| compound | symmetry | system | theory | result |
|---|---|---|---|---|
| Ti3SnO8 | P2 | -0.75% uniaxial strain along [100] | DFT (PBEsol) | calculated minimum direct band gap 2.517 eV |
| Cu<sub>3</sub>RuNb<sub>2</sub> | P6<sub>3</sub>/mmc | on the lattice of Nb2RuAl3 | DFT (PBEsol) | near-Fermi-level density of states (DOS, window half-width ≈ 0.4 eV) 1.246 states/eV per atom |
| In<sub>4</sub>AgAuNi<sub>2</sub> | P2/m | - | DFT (PBEsol) | lowest zone-centre optic mode frequency (negative when imaginary) 47.60 cm^-1 |
| Al<sub>10</sub>NiCo<sub>3</sub>Ti<sub>2</sub> | Amm2 | +1.6% uniaxial strain along [010] | EAM (force field) | strain-induced change in total energy 1.165 meV per atom; uniaxial normal stress (compression negative) 1.479 GPa |
| Ni<sub>3</sub>V | P6<sub>3</sub>/mmc | - | HISS | near-Fermi-level density of states (DOS, window half-width ≈ 0.2 eV) 0.501 states/eV per atom |
| AlIr<sub>4</sub>Nb | F-43m | - | DFT-LDA | volume 15.6 Å³/atom |
| orthorhombic ScHg₂RbTe₄ | I222 | - | PET-OMAD-S+D3(BJ) (machine-learned potential) | lowest zone-centre optic mode frequency (negative when imaginary) 12.24 cm^-1 |
| Pt<sub>7</sub>Zr<sub>4</sub>Ge<sub>6</sub> | Im-3m | - | PET-OMAD-S (machine-learned potential) | lowest zone-centre optic mode frequency (negative when imaginary) -42.35 cm^-1 |